| Compound | Symmetry | Method | Result |
|---|---|---|---|
| Ag₂CuGeTe₄ | I-4 | r²SCAN+rVV10 | absorptive part of the interband relative permittivity at 0.5 eV 14; absorptive part of the interband relative permittivity at 0.75 eV 12; absorptive part of the interband relative permittivity at 1 eV 5.4; absorptive part of the interband relative permittivity at 1.25 eV 6.5; absorptive part of the interband relative permittivity at 1.5 eV 6.8; absorptive part of the interband relative permittivity at 2 eV 5.1 |
| Mg-Pd-Zn compound MgPd₈Zn₂ | C2/m | r2SCAN | per-atom electron population of the occupied Pd(4d) states 9.5; occupied Pd 4d band centre relative to EF -2.55 eV; per-atom electron population of the occupied Zn(3d) states 10; occupied Zn 3d band centre relative to EF -7.04 eV |
| C12H8MnN6O5 | P-1 | r²SCAN+rVV10 | per-atom electron population of the occupied Mn(3d) states 5.2; DOS-weighted average of E − E_VBM over occupied Mn 3d states -1.58 eV; per-atom electron population of the occupied C(2p) states 2.3; DOS-weighted average of E − E_VBM over occupied C 2p states -6.29 eV; per-atom electron population of the occupied O(2p) states 4.8; DOS-weighted average of E − E_VBM over occupied O 2p states -4.54 eV |
| Tl2CaFeCl6 | P21/c | r²SCAN+U+rVV10 | DOS-weighted average of E − E_VBM over occupied Cl 3p states -2.37 eV |
| Mg-Rh-Pd-In compound Mg₃Rh₂PdIn₃ | P-62m | r2SCAN | free-carrier plasma energy without interband screening 4.84 eV; smallest eigenvalue of the unscreened plasma frequency tensor 4.00 eV; energy of the lowest plasmon mode 12.34 eV; plasmonic FOM (−Re ε/Im ε) at 633 nm 0.20; solar absorptance αs (opaque) 38 %; T_lum (film thickness 10 nm) 35 % |
| Ag2InF5 | Pnma | r²SCAN shifted to the HSE06 gap | optical absorption edge at 1 μm⁻¹ (direct transitions only) 3.77 eV; calculated absorption threshold measured from the band-gap energy 0.97 eV; optical absorption edge at 10 μm⁻¹ (direct transitions only) 5.99 eV; direct contribution to the absorption coefficient at 589 nm 0.00 per μm; ideal solar cell efficiency for a 0.5 μm thick absorber with direct absorption only 1.1 % |
| Y-Cu-Ga compound Y₂Cu₂Ga | Immm | r2SCAN | Drude plasma energy ħΩ_p 3.97 eV; root-mean-square Fermi velocity 4.44 ×10⁵ m/s; ρ·λ 15.1 ×10⁻¹⁶ Ω m²; lowest Drude plasma frequency 3.24 eV; max. plasma freq. 4.45 eV; product of resistivity and electron mean free path along the most favourable axis 11.8 ×10⁻¹⁶ Ω m² |
| Ni-Au-Sn compound NiAu₁₄Sn | Amm2 | r2SCAN | per-atom electron population of the occupied Ni(3d) states 9.0; occupied Ni 3d band centre relative to EF -1.04 eV; per-atom electron population of the occupied Au(5d) states 9.8; occupied Au 5d band centre relative to EF -4.41 eV; per-atom electron population of the occupied Sn(5s) states 1.6; occupied Sn 5s band centre relative to EF -7.84 eV |